Task: estimate the r²SCAN+U result for CuMoO4 in Cmcm.
Answer: shear modulus μ 35 GPa and tensile modulus 92 GPa